Computed values

PBEsol gives LiRh2Si (Fm-3m) an atomic volume of 11.7 Å3/atom. HSE06 predicts that ordered In2STe0.5Se1.5 (No. 1) (remark: doubtful: it includes the strain energy of another functional's geometry) has a mixing enthalpy with respect to Imm2 In2STe2 and Imm2 In2SSe2 of 4.582 meV atom⁻¹.